Simulation summary

We ran r2SCAN+rVV10 shifted to the HSE06 gap on triclinic NpAg2SrBr8 (space group P-1) and found that its computed onset above band gap is 0.03 eV, its onset of direct absorption at 10 per μm is 4.63 eV, its direct absorption at 589 nm is 2.0 per μm and its efficiency of an ideal solar cell 0.5 μm thick by direct absorption is 19.1 %. We ran r2SCAN shifted to the HSE06 gap on trigonal CuLi2K3F8 (space group P-3m1) and found that its computed onset above band gap is 0.01 eV, its onset of direct absorption at 10 per μm is 2.28 eV, its direct absorption at 589 nm is 0.00 per μm and its efficiency of an ideal solar cell 0.5 μm thick by direct absorption is 16.0 %. We ran r2SCAN shifted to the HSE06 gap on Be2Sn2AsP3 (space group C2) and found that its computed onset above band gap is 0.88 eV, its onset of direct absorption at 10 per μm is 2.73 eV, its direct absorption at 589 nm is 0.068 per μm and its efficiency of an ideal solar cell 0.5 μm thick by direct absorption is 9.5 %. We ran r2SCAN shifted to the HSE06 gap on tetragonal Ag3PO4 (space group I-42m) and found that its computed onset above band gap is 0.72 eV, its onset of direct absorption at 10 per μm is 5.12 eV, its direct absorption at 589 nm is 0.00 per μm and its efficiency of an ideal solar cell 0.5 μm thick by direct absorption is 8.9 %. We ran r2SCAN+U shifted to the HSE06 gap on Li4CoCrO6 (space group C2) and found that its computed onset above band gap is 0.05 eV, its onset of direct absorption at 10 per μm is 3.45 eV, its direct absorption at 589 nm is 0.00 per μm and its efficiency of an ideal solar cell 0.5 μm thick by direct absorption is 12.5 %. When monoclinic TcAcCaN4 (space group P21/m) is calculated with r2SCAN shifted to the HSE06 gap, the computed onset above band gap is 0.50 eV, the onset of direct absorption at 10 per μm is 3.38 eV, the direct absorption at 589 nm is 0.00 per μm and the efficiency of an ideal solar cell 0.5 μm thick by direct absorption is 3.7 %. We ran r2SCAN+rVV10 shifted to the HSE06 gap on orthorhombic ordered La2Se0.5S2.5 (space group Immm) and found that its computed onset above band gap is 0.81 eV, its onset of direct absorption at 10 per μm is 3.66 eV, its direct absorption at 589 nm is 0.17 per μm and its efficiency of an ideal solar cell 0.5 μm thick by direct absorption is 10.1 %. We ran r2SCAN shifted to the HSE06 gap + SOC on BaBiS3 (space group P212121) and found that its computed onset above band gap is 0.52 eV, its onset of direct absorption at 10 per μm is 2.02 eV, its direct absorption at 589 nm is 15 per μm and its efficiency of an ideal solar cell 0.5 μm thick by direct absorption is 17.9 %.